Computed values

HISS gives the (100) face of Ti2Co2In [P4/mbm] (film thickness 10.5 Å) (remark: doubtful: it includes the strain energy of another functional's geometry) a surface energy per unit area of 2.11 J m-2. r²SCAN+D3(BJ) predicts that the (10-10) surface of BaAg2Al [R-3m] (7.9 Å film) has a surface energy per unit area of 1.05 J m-2. MS-B86bl gives the (100) face of Tl3In2I5 [C2/m] (film thickness 14.0 Å) (remark: doubtful: it includes the strain energy of another functional's geometry) a surface energy per unit area of 0.08 J m-2. GGA-PBEsol predicts that the (11-20) face of CaSn2Te3 [P-3m1] (film thickness 6.7 Å) has a surface energy per unit area of 0.55 J m-2. DFT-LDA predicts that the (100) surface of Cd2SeTe [Pmn21] (6.7 Å film) has a surface energy per unit area of 0.44 J m-2. PET-OMAD-S (machine-learned potential) predicts that the (11-20) face of MgCd2Se2Te [P3m1] (film thickness 6.6 Å) has a surface energy per unit area of 0.35 J m-2. optPBE-vdW predicts that the (110) surface of Ba3Ga2 [C2/c] (6.1 Å film) (remark: doubtful: it includes the strain energy of another functional's geometry) has a surface energy per unit area of 0.38 J m-2. MACE-MPA-0 (machine-learned potential) gives the (10-10) surface of V4In2CN [P-3m1] (10.3 Å film) a surface energy per unit area of 1.89 J m-2. EAM (force field) gives the (11-20) surface of Co3PdNi2 [P3m1] (6.3 Å film) a surface energy per unit area of 1.99 J m-2. HSE06 hybrid DFT gives the (11-20) surface of La2PdAgGe2 [P-6m2] (6.6 Å film) (remark: doubtful: it includes the strain energy of another functional's geometry) a surface energy per unit area of 1.22 J m-2. GGA-PBEsol gives the (110) face of Ag7In3 [C2/m] (film thickness 8.1 Å) a surface energy per unit area of 0.97 J m-2. r2SCAN meta-GGA gives the (100) face of BaMg5Au2 [Immm] (film thickness 10.8 Å) a surface energy per unit area of 0.77 J m-2. PET-OMat-S (machine-learned potential) predicts that the (11-20) face of CoPtCu4 [P-3m1] (film thickness 7.8 Å) has a surface energy per unit area of 1.74 J m-2. DFT-LDA predicts that the (110) surface of Ba2CdAsBi [Cmc21] (4.6 Å film) (remark: doubtful: it includes the strain energy of another functional's geometry) has a surface energy per unit area of 0.68 J m-2. GGA-PBEsol gives the (101) face of AgTlI2 [I4/mcm] (film thickness 11.1 Å) a surface energy per unit area of 0.12 J m-2. HSE06 hybrid DFT gives the (110) face of Rh5Cu [C2/m] (film thickness 13.6 Å) (remark: doubtful: it includes the strain energy of another functional's geometry) a surface energy per unit area of 2.46 J m-2.